First-principles data

## (101) surface of α-cristobalite SiO₂ with 4.9 Q³ silanols/nm², gain peak (mostly the O-H stretch of hydrogen-bonded OH bonded to Si) in the infrared difference spectrum (after less before, reacting groups only, field normal to the surface, 20 cm-1 line width) of the step Hf-O-H* + Zr(NMe2)4 → Hf-O-Zr(NMe2)3* + HNMe2 (earlier: HfCl4 binds at O-H and loses Cl as HCl, then H2O replaces the grafted group's Cl with OH, releasing HCl (three times)), slab model with a cell area of 1.6 nm²
r2SCAN+rVV10 results
remark: not checked against measurements; the product may have lower forms
increase in infrared intensity per cell (equivalent single line of the same height): 1300 km/mol